Relaxed structures from a DFT study of one V atom on free-standing monolayer 1H-MoSe2 with a vacancy of one Mo and three of its Se neighbours (cut from the upper face)

They can include metastable forms and reference structures, such as a clean host or a free molecule. Learned potentials proposed many of the starting structures, and made any amorphous part.

A slab (Mo26Se51V, net moment 1 μB), relaxed in r2SCAN+rVV10:
78
Lattice="14.8664 8.5831 0 -14.8664 8.5831 0 0 0 17" pbc="T T F"
Se -6.592 7.611 6.748
Se -9.968 7.676 6.725
Se 4.967 10.465 6.748
Se 6.606 13.338 6.727
Se 3.223 13.357 6.725
Se 3.224 1.939 6.77
Se -4.872 4.686 6.791
Se 1.596 4.696 6.831
Se 4.963 4.754 6.791
Se -3.278 7.578 6.801
Se 0.001 7.567 6.824
Se 3.304 7.59 6.78
Se 6.653 7.611 6.8
Se 8.361 10.439 6.791
Se -8.258 10.488 6.773
Se -4.934 10.489 6.78
Se -1.648 10.47 6.791
Se 1.642 10.47 6.773
Se -6.565 13.361 6.824
Se -3.281 13.415 6.831
Se -0.08 13.383 6.77
Se -1.604 4.644 6.901
Se 10.031 7.629 6.901
Se 12.097 10.169 6.874
Se 1.221 16.447 7.273
V 14.137 8.991 8.287
Mo -6.594 5.689 8.388
Mo -11.588 8.617 8.381
Mo -8.272 8.556 8.403
Mo -4.949 8.563 8.424
Mo 1.664 8.565 8.439
Mo 4.964 8.566 8.424
Mo -9.921 11.42 8.436
Mo -6.598 11.422 8.439
Mo 0.004 11.443 8.436
Mo 3.309 11.447 8.403
Mo 6.631 11.428 8.388
Mo 1.598 14.288 8.381
Mo 4.908 14.318 8.363
Mo 1.642 2.827 8.518
Mo -3.28 5.686 8.487
Mo 0.007 5.675 8.521
Mo 3.299 5.689 8.45
Mo 6.615 5.704 8.459
Mo -1.645 8.565 8.459
Mo 8.29 8.559 8.487
Mo -3.289 11.443 8.45
Mo 10.02 11.367 8.462
Mo -4.923 14.302 8.521
Mo -1.64 14.31 8.518
Mo -1.606 2.872 8.685
Mo 11.564 8.517 8.685
Se -9.971 7.611 10.037
Se 3.277 13.391 10.037
Se 6.581 13.352 10.017
Se 0.068 1.759 10.142
Se -4.97 4.722 10.077
Se 4.958 4.735 10.102
Se -6.619 7.591 10.054
Se -3.315 7.626 10.109
Se 0.021 7.636 10.122
Se 3.318 7.615 10.092
Se 6.593 7.619 10.109
Se -11.56 10.415 10.113
Se -8.259 10.449 10.076
Se -4.948 10.464 10.092
Se -1.634 10.484 10.102
Se 1.675 10.489 10.076
Se 4.971 10.498 10.054
Se 8.28 10.505 10.077
Se -6.615 13.309 10.121
Se 0.054 13.366 10.113
Se -1.501 16.207 10.142
Se 1.689 4.721 10.153
Se -3.256 13.322 10.153
Se -1.646 4.824 10.259
Se 9.854 7.576 10.258
Se 11.544 10.487 10.275

A slab (Mo26Se51V, net moment 1 μB), relaxed in r2SCAN+rVV10:
78
Lattice="14.8664 8.5831 0 -14.8664 8.5831 0 0 0 17" pbc="T T F"
Se 6.592 7.603 6.748
Se 9.968 7.667 6.725
Se -4.967 10.457 6.748
Se -6.607 13.33 6.727
Se -3.223 13.349 6.725
Se -3.225 1.931 6.771
Se -4.963 4.746 6.792
Se -1.598 4.688 6.831
Se 4.871 4.677 6.791
Se -6.653 7.603 6.8
Se -3.305 7.582 6.781
Se -0.002 7.558 6.825
Se 3.277 7.569 6.801
Se -8.361 10.43 6.791
Se -1.643 10.461 6.773
Se 1.647 10.462 6.792
Se 4.934 10.48 6.781
Se 8.258 10.48 6.773
Se 0.079 13.375 6.77
Se 3.28 13.405 6.831
Se 6.564 13.352 6.824
Se 1.603 4.635 6.901
Se -10.032 7.621 6.901
Se -12.098 10.16 6.873
Se -1.223 16.438 7.268
V -14.138 8.982 8.284
Mo 6.593 5.68 8.388
Mo 8.271 8.547 8.403
Mo -4.965 8.558 8.425
Mo -1.665 8.557 8.44
Mo 4.948 8.554 8.425
Mo 11.587 8.608 8.381
Mo -6.631 11.42 8.388
Mo -3.309 11.439 8.404
Mo -0.005 11.435 8.437
Mo 6.597 11.413 8.439
Mo 9.92 11.412 8.437
Mo -4.909 14.31 8.363
Mo -1.599 14.281 8.381
Mo -1.644 2.819 8.518
Mo -6.616 5.696 8.459
Mo -3.3 5.681 8.451
Mo -0.008 5.666 8.521
Mo 3.279 5.677 8.487
Mo -8.291 8.551 8.487
Mo 1.644 8.556 8.459
Mo -10.021 11.359 8.462
Mo 3.289 11.435 8.451
Mo 1.639 14.3 8.518
Mo 4.922 14.293 8.52
Mo 1.606 2.863 8.684
Mo -11.565 8.509 8.684
Se 9.97 7.603 10.037
Se -6.582 13.344 10.017
Se -3.278 13.383 10.037
Se -0.069 1.749 10.14
Se -4.959 4.727 10.102
Se 4.97 4.713 10.077
Se -6.594 7.611 10.109
Se -3.319 7.607 10.093
Se -0.021 7.627 10.122
Se 3.314 7.617 10.109
Se 6.618 7.582 10.054
Se 8.258 10.441 10.076
Se 11.56 10.406 10.113
Se -8.281 10.497 10.077
Se -4.972 10.49 10.054
Se -1.676 10.481 10.076
Se 1.634 10.476 10.102
Se 4.947 10.455 10.093
Se 6.614 13.301 10.121
Se -0.056 13.358 10.113
Se 1.499 16.199 10.139
Se -1.69 4.712 10.154
Se 3.255 13.314 10.154
Se 1.645 4.814 10.258
Se -9.856 7.568 10.258
Se -11.545 10.479 10.275

A slab (Mo26Se51V, net moment 3 μB), relaxed in r2SCAN+rVV10:
78
Lattice="14.8664 8.5831 0 -14.8664 8.5831 0 0 0 17" pbc="T T F"
Se -13.262 7.739 6.734
Se 13.26 7.739 6.734
Se -3.286 13.354 6.817
Se -0.001 13.362 6.79
Se 3.284 13.354 6.817
Se -3.254 1.912 6.897
Se 3.252 1.912 6.896
Se -8.255 4.772 6.889
Se -4.94 4.768 6.923
Se 4.938 4.768 6.923
Se 8.253 4.772 6.889
Se -6.601 7.636 6.915
Se -3.28 7.612 6.948
Se 3.278 7.612 6.948
Se 6.599 7.636 6.915
Se -9.93 7.669 6.854
Se 9.928 7.669 6.854
Se -8.265 10.495 6.902
Se -4.939 10.485 6.91
Se -1.628 10.486 6.931
Se 1.626 10.486 6.931
Se 4.937 10.485 6.91
Se 8.263 10.495 6.902
Se -1.612 4.681 6.961
Se 1.61 4.681 6.961
Se -0.001 7.581 6.977
Mo -1.631 14.428 8.382
Mo 1.63 14.429 8.381
V -0.001 16.822 8.422
Mo -9.954 5.748 8.497
Mo 9.952 5.748 8.498
Mo -11.63 8.545 8.475
Mo 11.628 8.545 8.475
Mo -3.281 11.478 8.545
Mo 3.279 11.478 8.545
Mo -1.634 2.767 8.608
Mo 1.632 2.767 8.608
Mo -0.001 5.645 8.631
Mo -6.613 5.723 8.565
Mo -3.285 5.689 8.595
Mo 3.283 5.689 8.595
Mo 6.611 5.723 8.565
Mo -8.282 8.587 8.553
Mo -4.949 8.584 8.581
Mo -1.644 8.585 8.609
Mo 1.642 8.585 8.609
Mo 4.947 8.584 8.581
Mo 8.28 8.587 8.553
Mo -9.923 11.429 8.562
Mo -6.6 11.449 8.553
Mo 6.598 11.449 8.553
Mo 9.921 11.429 8.562
Mo -0.001 11.523 8.559
Se -0.001 1.487 10.003
Se -3.206 13.477 10.128
Se 3.204 13.477 10.128
Se -0.001 13.676 10.123
Se -4.966 4.749 10.228
Se 4.964 4.749 10.228
Se -10.01 7.62 10.17
Se -6.63 7.633 10.221
Se -3.305 7.618 10.249
Se 3.303 7.618 10.249
Se 6.628 7.633 10.221
Se 10.008 7.62 10.17
Se -11.585 10.388 10.206
Se 11.583 10.388 10.206
Se -8.258 10.492 10.213
Se -4.933 10.524 10.214
Se 4.931 10.524 10.214
Se 8.255 10.492 10.213
Se -1.637 10.555 10.228
Se 1.635 10.555 10.228
Se -6.557 13.374 10.187
Se 6.555 13.374 10.187
Se -1.664 4.656 10.266
Se 1.662 4.656 10.266
Se -0.001 7.604 10.266

A slab (Mo26Se51V, net moment 3 μB), relaxed in r2SCAN+rVV10:
78
Lattice="14.8664 8.5831 0 -14.8664 8.5831 0 0 0 17" pbc="T T F"
Se -9.839 7.571 6.64
Se -0.02 13.333 6.732
Se 3.279 13.317 6.74
Se -4.91 4.735 6.818
Se 8.255 4.778 6.847
Se -6.591 7.618 6.785
Se -3.293 7.613 6.829
Se 6.607 7.595 6.831
Se 10.008 7.655 6.847
Se 8.313 10.449 6.811
Se -8.37 10.495 6.825
Se -4.999 10.486 6.804
Se -1.675 10.481 6.82
Se 1.637 10.469 6.818
Se 4.958 10.464 6.795
Se 6.644 13.302 6.76
Se -3.301 13.362 6.795
Se 1.55 16.238 6.793
Se -3.112 1.894 6.892
Se 2.941 1.866 6.939
Se -1.585 4.728 6.911
Se 4.879 4.719 6.874
Se 1.575 4.821 6.883
Se -0.015 7.627 6.88
Se 3.293 7.618 6.857
Mo -11.435 8.353 8.349
Mo -6.599 5.699 8.434
Mo -8.286 8.543 8.424
Mo 6.627 11.415 8.437
Mo 3.305 11.451 8.446
Mo -1.594 14.236 8.421
Mo 1.644 14.288 8.352
Mo 4.961 14.281 8.38
Mo 4.816 2.788 8.499
Mo -3.299 5.721 8.503
Mo 3.273 5.742 8.548
Mo 6.577 5.694 8.498
Mo -4.967 8.579 8.461
Mo -1.673 8.604 8.501
Mo 1.647 8.601 8.509
Mo 4.964 8.586 8.481
Mo 8.277 8.552 8.476
Mo 11.602 8.631 8.549
Mo -6.655 11.425 8.469
Mo -3.338 11.446 8.456
Mo 9.954 11.417 8.484
Mo -0.01 11.46 8.457
Mo -4.907 14.323 8.486
V 1.113 0.686 8.601
Mo -0.013 5.766 8.596
Mo -1.602 2.922 8.66
Mo 1.524 3.142 8.692
Se -1.011 16.506 8.995
Se -4.979 4.75 10.123
Se -9.909 7.532 10.109
Se -6.63 7.609 10.092
Se -3.338 7.646 10.145
Se 6.61 7.613 10.141
Se -11.777 10.227 10.11
Se -8.338 10.442 10.104
Se -4.992 10.487 10.121
Se -1.676 10.531 10.124
Se 1.651 10.534 10.126
Se 4.963 10.514 10.111
Se 8.267 10.474 10.111
Se -6.599 13.338 10.124
Se 6.598 13.33 10.067
Se -3.228 13.371 10.114
Se 0.063 13.414 10.105
Se 3.284 13.409 10.056
Se -3.293 1.911 10.22
Se 4.918 4.696 10.156
Se -1.703 4.828 10.246
Se 9.961 7.646 10.155
Se -0.024 7.717 10.195
Se 3.324 7.68 10.168
Se -0.005 2.031 10.36
Se 1.661 4.944 10.358

A slab (Mo26Se51V, net moment 3 μB), relaxed in r2SCAN+rVV10:
78
Lattice="14.8664 8.5831 0 -14.8664 8.5831 0 0 0 17" pbc="T T F"
Se -8.282 4.782 6.735
Se -10.004 7.696 6.734
Se 3.199 13.399 6.734
Se 3.203 1.941 6.795
Se -4.909 4.723 6.773
Se 1.593 4.69 6.831
Se 4.956 4.771 6.787
Se 8.303 4.802 6.814
Se -6.618 7.636 6.752
Se -3.288 7.593 6.787
Se -0.007 7.575 6.814
Se 3.295 7.609 6.78
Se 6.646 7.634 6.787
Se -8.273 10.509 6.773
Se -4.943 10.508 6.78
Se -1.654 10.488 6.788
Se 1.629 10.493 6.773
Se 4.944 10.497 6.752
Se 8.322 10.472 6.773
Se -3.265 13.442 6.831
Se -0.079 13.422 6.794
Se -3.023 1.745 6.877
Se -1.593 4.622 6.872
Se 10.067 7.652 6.872
Se -13.58 7.841 6.997
Mo -4.888 2.822 8.442
Mo 4.935 2.86 8.439
Mo -6.612 5.714 8.392
Mo 3.295 5.702 8.448
Mo 6.614 5.728 8.448
Mo -9.979 5.762 8.37
Mo -11.655 8.615 8.392
Mo -8.299 8.584 8.406
Mo -4.96 8.577 8.42
Mo -1.653 8.574 8.448
Mo 1.649 8.58 8.436
Mo 4.959 8.59 8.42
Mo -6.606 11.448 8.436
Mo -3.291 11.461 8.448
Mo -0.009 11.462 8.439
Mo 3.283 11.478 8.406
Mo 6.612 11.452 8.392
Mo 1.578 14.369 8.392
Mo 1.584 2.824 8.525
Mo -3.288 5.685 8.456
Mo 0 5.674 8.503
Mo 9.953 5.746 8.503
Mo 8.299 8.588 8.456
Mo -1.653 14.382 8.525
V -0.301 0.174 8.576
Mo -1.557 2.782 8.619
Mo 11.679 8.54 8.619
Se -8.303 4.793 10.024
Se -10.009 7.638 10.04
Se 3.247 13.432 10.04
Se -4.973 4.749 10.07
Se 1.676 4.734 10.147
Se 4.955 4.763 10.099
Se -6.636 7.617 10.053
Se -3.319 7.618 10.091
Se 0.004 7.633 10.112
Se 3.312 7.633 10.086
Se 6.609 7.648 10.091
Se -11.586 10.445 10.104
Se -8.269 10.477 10.078
Se -4.955 10.482 10.086
Se -1.647 10.493 10.099
Se 1.658 10.506 10.078
Se 4.951 10.522 10.053
Se 8.267 10.515 10.07
Se -6.609 13.346 10.111
Se -3.262 13.348 10.147
Se 0.028 13.395 10.104
Se -3.295 1.903 10.21
Se -1.661 4.752 10.184
Se 9.92 7.645 10.184
Se 0.07 1.812 10.266
Se -1.535 16.199 10.266

A slab (Mo26Se51V, net moment 3 μB), relaxed in r2SCAN+rVV10:
78
Lattice="14.8664 8.5831 0 -14.8664 8.5831 0 0 0 17" pbc="T T F"
Se -3.366 13.311 6.741
Se -0.001 13.318 6.725
Se 3.364 13.31 6.741
Se -9.923 7.666 6.846
Se 9.921 7.666 6.846
Se -3.252 1.927 6.887
Se 3.25 1.927 6.887
Se -8.232 4.764 6.877
Se -4.933 4.769 6.923
Se 4.931 4.769 6.923
Se 8.23 4.764 6.877
Se -6.601 7.63 6.906
Se -3.278 7.619 6.945
Se 3.276 7.619 6.945
Se 6.599 7.63 6.907
Se -13.3 7.744 6.858
Se 13.298 7.743 6.858
Se -8.275 10.489 6.897
Se -4.96 10.464 6.89
Se -1.617 10.482 6.922
Se 1.615 10.482 6.922
Se 4.958 10.464 6.89
Se 8.273 10.489 6.897
Se -1.619 4.705 6.963
Se 1.617 4.705 6.963
Se -0.001 7.586 6.982
Mo -1.696 14.321 8.316
Mo 1.694 14.321 8.316
Mo -11.586 8.572 8.482
Mo -8.279 8.576 8.549
Mo 8.277 8.576 8.549
Mo 11.584 8.572 8.482
Mo -6.608 11.44 8.54
Mo 6.606 11.44 8.54
Mo -3.297 11.464 8.512
Mo 3.295 11.463 8.512
Mo -0.001 11.557 8.537
Mo -4.931 14.315 8.479
Mo 4.929 14.315 8.479
Mo -1.681 2.802 8.619
Mo 1.679 2.802 8.619
Mo -6.606 5.722 8.56
Mo -3.287 5.705 8.596
Mo -0.001 5.654 8.637
Mo 3.285 5.705 8.596
Mo 6.604 5.722 8.56
Mo -4.954 8.579 8.574
Mo -1.643 8.592 8.611
Mo 1.641 8.592 8.611
Mo 4.952 8.579 8.575
Mo -9.925 11.428 8.563
Mo 9.923 11.428 8.563
V -0.001 16.311 8.714
Se -0.001 1.397 9.73
Se -3.233 13.436 10.099
Se 3.23 13.436 10.098
Se -0.001 13.957 10.127
Se -4.967 4.75 10.226
Se 4.965 4.75 10.226
Se -9.99 7.598 10.168
Se -6.629 7.629 10.218
Se 6.627 7.629 10.218
Se 9.988 7.598 10.169
Se -11.563 10.385 10.229
Se 11.561 10.385 10.23
Se -8.256 10.484 10.207
Se -4.937 10.519 10.198
Se 4.935 10.519 10.199
Se 8.254 10.484 10.208
Se -1.635 10.584 10.208
Se 1.633 10.584 10.208
Se -6.567 13.364 10.175
Se 6.565 13.364 10.175
Se -1.677 4.676 10.275
Se 1.675 4.676 10.275
Se -3.309 7.632 10.251
Se -0.001 7.615 10.272
Se 3.307 7.632 10.251

A slab (Mo26Se51V, net moment 3 μB), relaxed in r2SCAN+rVV10:
78
Lattice="14.8664 8.5831 0 -14.8664 8.5831 0 0 0 17" pbc="T T F"
Se -0.009 1.882 6.695
Se 13.232 7.649 6.696
Se -3.305 1.908 6.856
Se 3.3 1.914 6.875
Se -1.671 4.769 6.886
Se 1.663 4.758 6.895
Se -9.901 7.649 6.909
Se 9.901 7.645 6.886
Se -13.281 7.667 6.889
Se -3.29 13.346 6.895
Se 3.291 13.331 6.909
Se -0.008 13.351 6.875
Se -8.253 4.764 6.99
Se -4.955 4.75 6.99
Se 4.95 4.751 6.986
Se 8.242 4.757 6.97
Se -6.602 7.627 7
Se -3.305 7.635 6.992
Se 0 7.649 6.97
Se 3.302 7.631 6.993
Se 6.601 7.626 6.992
Se -8.278 10.493 6.998
Se -4.958 10.49 6.993
Se -1.64 10.503 6.986
Se 1.64 10.505 6.997
Se 4.96 10.486 7
Se 8.274 10.498 6.99
V -0.15 0.087 8.289
Mo -1.557 2.791 8.438
Mo 11.67 8.535 8.438
Mo 1.546 2.788 8.454
Mo -11.614 8.572 8.486
Mo -1.643 14.432 8.454
Mo 1.636 14.354 8.486
Mo -4.892 2.824 8.622
Mo 4.895 2.837 8.63
Mo -9.959 5.749 8.589
Mo -3.286 5.695 8.619
Mo -0.005 5.678 8.561
Mo 3.284 5.691 8.621
Mo 6.604 5.712 8.642
Mo 9.947 5.747 8.561
Mo -8.285 8.576 8.638
Mo -1.646 8.59 8.642
Mo 1.645 8.586 8.646
Mo 8.291 8.581 8.619
Mo -6.614 11.447 8.646
Mo -3.288 11.476 8.621
Mo -0.01 11.508 8.63
Mo 3.296 11.469 8.638
Mo -6.602 5.714 8.651
Mo -4.952 8.586 8.657
Mo 4.954 8.578 8.657
Mo 6.617 11.442 8.651
Se -3.025 1.746 10.168
Se 3.061 1.789 10.191
Se -1.594 4.625 10.194
Se 1.581 4.629 10.2
Se 10.063 7.65 10.194
Se -10.03 7.65 10.231
Se 3.226 13.443 10.231
Se -3.219 13.481 10.2
Se -0.02 13.62 10.192
Se -4.917 4.727 10.288
Se 4.924 4.741 10.29
Se -8.301 4.792 10.279
Se 8.306 4.798 10.268
Se -6.622 7.629 10.305
Se -3.286 7.603 10.295
Se -0.003 7.573 10.268
Se 3.287 7.599 10.297
Se 6.639 7.626 10.295
Se -8.301 10.489 10.291
Se -4.938 10.519 10.297
Se -1.644 10.53 10.29
Se 1.632 10.527 10.291
Se 4.948 10.502 10.305
Se 8.314 10.477 10.288
